amorphous InGaZnO4 with a low mass density of 5.53 g cm⁻³, O atom (of those within 4 Å) whose 1s level changes most at an O vacancy (charge +2) by LAK ΔSCF on r2SCAN geometries (remark: not checked against measurements; a learned potential made the glass; without the cell's charged background, about 0.2 eV higher per unit of positive charge; some sites include a lasting rearrangement of the glass) -> O 1s core-level shift (CLS) averaged over the 4 sites with 1 In, 1 Ga and 2 Zn as bonded neighbours, referenced to the mean O binding energy in the defect-free film 0.45 eV